crystal; symmetry; method; heat of formation [eV per atom]; measured
WRh4Pt7; P-1; r2SCAN meta-GGA; -0.13; -
BaCaTe2; C2/m; r2SCAN+rVV10; -1.98; -
C4H7N3O3; P21/c; r2SCAN+rVV10; -0.24; -
NaPrS2; R-3m; r2SCAN meta-GGA; -2.06; -
HfTi4Bi4; I4/m; r2SCAN meta-GGA; -0.25; -
NaGaUO5; C2/c; r2SCAN meta-GGA; -2.67; -
AgNi2F6; P42/mnm; r2SCAN+U; -1.94; -
PdCr3Te8; R-3m; r2SCAN+rVV10; -0.33; -
Hf4O; Fdd2; r2SCAN meta-GGA; -1.17; -
La8As3SeS4; R-3m; r2SCAN+rVV10; -2.23; -
CrNb2Se4; C2/m; r2SCAN meta-GGA; -0.95; -
Ca5In2Ge; I4/mcm; r2SCAN meta-GGA; -0.48; -
TaCo2Au; P4/mmm; r2SCAN meta-GGA; 0.00; -
NSe2; P1; r2SCAN+rVV10; 0.05; -
strontium selenite (SrSeO3); P1; r2SCAN meta-GGA; -2.02; SrSeO3 (phase not stated): formation enthalpy -1051.8 kJ/mol, or -2.1803 eV/atom (298.15 K, reaction calorimetry)
NaCeZrS4; Imma; r2SCAN+rVV10; -1.92; -